{"formula": "(112̄0) trigonal ordered Ga₀.₅Al₀.₅P surface", "sg": "#156", "case": "3.8 Å thick film", "xc": "optB88-vdW", "electron affinity [eV]": 3.77}
{"formula": "GeSb2Se2Te2", "case": "sheet", "xc": "rVV10", "remark": "doubtful", "electron affinity [eV]": 5.64}
{"formula": "InSbSe₂Te", "case": "two-dimensional (2D) nanosheet", "xc": "r²SCAN", "remark": "doubtful", "electron affinity [eV]": 4.66}
{"formula": "Sb2SeTe2", "sg": "R3m", "case": "sheet, 3 layers", "xc": "r2SCAN+D4", "remark": "doubtful", "electron affinity [eV]": 4.90}